First-principles data

r²SCAN+rVV10 run on Cs2K2BeAs2 (R-3m, No. 166) finished: electron effective mass = 0.36 m_0
r2SCAN meta-GGA run on FrRb5F6 (C2/m, No. 12) finished: electron effective mass = 0.45 m_0
r2SCAN meta-GGA run on Y2SiS5 (P21/c) finished: electron effective mass = 1.30 m_0
r²SCAN+U run on BaNi3FeO8 (C2/m) finished: electron effective mass = 2.20 m_0